## BaPdAl4 (space group Pmma)
r2SCAN meta-GGA results
DOS at the Fermi level: 0.26 per eV per atom

## orthorhombic PuAl₄ (space group #74)
r2SCAN meta-GGA results
DOS at the Fermi level: 0.67 per eV per atom

## Ca3RhCu (space group Pmmn)
r2SCAN meta-GGA results
DOS at the Fermi level: 0.43 per eV per atom

## tetragonal Ag₂CuSnS₄ (space group #82)
r2SCAN meta-GGA results
DOS at the Fermi level: 0.65 per eV per atom

## monoclinic CaRuAl₁₁ (space group #12)
r2SCAN meta-GGA results
DOS at the Fermi level: 0.38 per eV per atom

## monoclinic Y₆Ga₂S (space group #14)
r2SCAN meta-GGA results
DOS at the Fermi level: 0.44 per eV per atom

## Ba2RhPtIn4 (space group Amm2)
r2SCAN meta-GGA results
DOS at the Fermi level: 0.45 per eV per atom

## hexagonal MoNi₃Pd₃ (space group #176)
r2SCAN meta-GGA results
DOS at the Fermi level: 0.57 per eV per atom

## orthorhombic CoAu₂Zn₈ (space group #71)
r2SCAN meta-GGA results
DOS at the Fermi level: 0.25 per eV per atom

## monoclinic Fe₂Ni₈Rh (space group #12)
r2SCAN meta-GGA results
DOS at the Fermi level: 0.86 per eV per atom

## orthorhombic Y₂CoZn (space group #38)
r2SCAN meta-GGA results
DOS at the Fermi level: 0.65 per eV per atom

## Zr11Ni4Au9 (space group Cmmm)
r2SCAN meta-GGA results
DOS at the Fermi level: 0.50 per eV per atom

## tetragonal BaLa₄Al₅ (space group #123)
r2SCAN meta-GGA results
DOS at the Fermi level: 0.42 per eV per atom

## hexagonal Y₅Sb₃ (space group #193)
r²SCAN+rVV10 results
DOS at the Fermi level: 0.61 per eV per atom

## Mg3NbCo8 (space group P3m1)
r2SCAN meta-GGA results
DOS at the Fermi level: 0.88 per eV per atom

## cubic Ba₂InIrO₆ (space group #225)
r2SCAN meta-GGA results
DOS at the Fermi level: 0.41 per eV per atom

## rhombohedral LaSc₂Fe₉ (space group #166)
r2SCAN meta-GGA results
DOS at the Fermi level: 0.64 per eV per atom

## LaNi2Al5 (space group Immm)
r2SCAN meta-GGA results
DOS at the Fermi level: 0.31 per eV per atom

## tetragonal CaCu₄In₈ (space group #139)
r2SCAN meta-GGA results
DOS at the Fermi level: 0.31 per eV per atom

## orthorhombic W₃FeB₄ (space group #25)
r2SCAN meta-GGA results
DOS at the Fermi level: 0.25 per eV per atom

## FeRhAl2 (space group P4/mmm)
r2SCAN meta-GGA results
DOS at the Fermi level: 0.40 per eV per atom

## tetragonal Y₄Ir₃Cu (space group #123)
r2SCAN meta-GGA results
DOS at the Fermi level: 0.52 per eV per atom

## orthorhombic YAgZn₃ (space group #63)
r2SCAN meta-GGA results
DOS at the Fermi level: 0.55 per eV per atom

## hexagonal ErMn₂ (space group #194)
r2SCAN meta-GGA results
DOS at the Fermi level: 0.75 per eV per atom